Calculated properties

We ran HSE06@PBE on cristobalite-type BAsO4 (space group I-4) (+0.75% biaxial strain in the (110) plane) and found that its calculated minimum direct band gap is 6.888 eV.